Crystal, Space group, Case, Theory, Adsorption energy of CO by HSE06+D4 [eV]
HfGeSe4, P21/c, "(011) surface, slab: large", the study of adsorption in HSE06+D4 (starting from r2SCAN+rVV10's structures), -0.83